## indium gallium phosphide In3GaP4 [I-43m]
PBEsol results
V/N: 19.3 Å^3/atom

## BaSrGa8 [C2/m]
SCAN results
D(E) averaged from about 0.2 eV below to about 0.2 eV above EF: 0.242 states/eV per atom

## silver tantalate [R-3c], uniaxial strain ε = -1.5% along [0001]
HSE06 results
calculated min. direct gap: 3.326 eV

## Cu-Ni-Sn compound Cu2NiSn [Pm], applied [001]–[010] shear of +4.5%
PET-OMat-S (machine-learned potential) results
strain energy: 4.221 meV/atom
stress in shear: 2.074 GPa

## Al5BP6 [Cm]
r²SCAN results
V/N: 18.9 Å^3/atom

## MgZn2O3 [Cm], +2% uniaxial strain along [010]
PBE results
V/N: 12.4 Å^3/atom

## Hf-Ta compound Hf2Ta [P-3m1]
PET-OMat-S (machine-learned potential) results
formation enthalpy: 0.15 eV atom⁻¹

## Sn2Ge2SSe3 [Pm], (001) plane strained biaxially by +3%
r2SCAN+rVV10 results
lattice parameter a: 9.344 angstrom
unit-cell edge length b: 4.033 angstrom
lattice constant c: 10.96 angstrom
mass density: 5.242 g cm⁻³
average nearest-neighbor distance ⟨dNN⟩: 2.587 angstrom
distance from germanium to the closest atom in its first coordination shell: 2.409 angstrom

## In2NAs [P3m1], (0001) plane strained biaxially by +1.5%
PBE results
D(E) averaged from about 0.4 eV below to about 0.4 eV above EF: 0.144 states/eV per atom
strain energy: 3.093 meV/atom
average in-plane normal stress (+ tensile, − compressive): 1.613 GPa

## yttrium orthoaluminate [R-3c], input structure in space group R3c
optB88-vdW results
calculated VBM–CBM gap: 5.10 eV

## anti-Ruddlesden–Popper Ca4As2O
PBE results
remark: doubtful: it includes the strain energy of another functional's geometry
formation enthalpy: -1.71 eV atom⁻¹

## indium gallium arsenide In2GaAs3 [I-4m2]
LDA results
remark: doubtful
c44: 41.46 GPa
νH: 0.291
empirical Vickers hardness estimate: 4.660 GPa
aggregate compressional wave velocity VP: 4.303 km s⁻¹
aggregate shear-wave velocity VS: 2.335 km s⁻¹
elastic Debye temperature θD: 263.1 K